We ran r2SCAN+rVV10 on AuSbSe [Pmn21] and found that its interband ε2 (0.5 eV) is 5.3, its interband ε2 (0.75 eV) is 8.2, its interband ε2 (1 eV) is 14, its interband ε2 (1.25 eV) is 21, its interband ε2 (1.5 eV) is 30 and its interband ε2 (2 eV) is 18.

When Pd6Cu5Te [Immm] is calculated with r2SCAN, the interband ε2 (3 eV) is 10 and the interband ε2 (5 eV) is 6.0.

We ran r2SCAN on intermetallic TiPd3Zn [C2/c] and found that its interband ε2 (3 eV) is 20 and its interband ε2 (5 eV) is 6.7.

When the calcium yttrium silicide CaY2Si2 [P4/mbm] is calculated with r2SCAN, the interband ε2 (3 eV) is 14 and the interband ε2 (5 eV) is 8.2.

When intermetallic La6Zn5Bi [Cmmm] is calculated with r2SCAN, the interband ε2 (0.5 eV) is 50, the interband ε2 (0.75 eV) is 41, the interband ε2 (1 eV) is 38, the interband ε2 (1.25 eV) is 37, the interband ε2 (1.5 eV) is 33 and the interband ε2 (2 eV) is 21.

We ran r2SCAN+rVV10 on intermetallic Sr4Bi3 [I-43d] and found that its interband ε2 (3 eV) is 8.5 and its interband ε2 (5 eV) is 8.0.

When intermetallic Ca2AgGa3 [Cm] is calculated with r2SCAN, the interband ε2 (0.5 eV) is 24, the interband ε2 (0.75 eV) is 28, the interband ε2 (1 eV) is 28, the interband ε2 (1.25 eV) is 21, the interband ε2 (1.5 eV) is 25 and the interband ε2 (2 eV) is 23.

When V3Zn [Cmmm] is calculated with r2SCAN, the interband ε2 (3 eV) is 21 and the interband ε2 (5 eV) is 7.8.